DFT results

| crystal | symmetry | functional | result |
|---|---|---|---|
| Mo4NiTa5 | #123 | DFT-r2SCAN | DOS at E_F with SOC 0.68 per eV per atom |
| Y8ZnTe4S3 | R-3m | r²SCAN+rVV10 | DOS at E_F with SOC 0.55 per eV per atom |
| AgAu3La2 | #69 | DFT-r2SCAN | DOS at E_F with SOC 0.67 per eV per atom |
| AsBa2Bi2Sc2 | #139 | r²SCAN+rVV10 | DOS at E_F with SOC 0.89 per eV per atom |
| Ta2WMo6 | C2/m | DFT-r2SCAN | DOS at E_F with SOC 0.45 per eV per atom |
| InSn5Te6 | #12 | r²SCAN+rVV10 | DOS at E_F with SOC 0.33 per eV per atom |
| Ti2TaNbC4 | P2/m | DFT-r2SCAN | DOS at E_F with SOC 0.30 per eV per atom; E_coh (SOC) 7.57 eV atom⁻¹ |
| YIrAl2 | Cmcm | DFT-r2SCAN | DOS at E_F with SOC 0.57 per eV per atom; E_coh (SOC) 5.34 eV atom⁻¹ |